TiRhCoSn(110) surface in F-43m, 6.5 Å film / DFT (r2SCAN) (remark: not the ground state; doubtful) / surface energy: 1.75 J/m²
TiV2MoSi2 in Pm / hybrid DFT (HSE06) / density of states within about 0.4 eV of the Fermi level: 0.465 states/eV per atom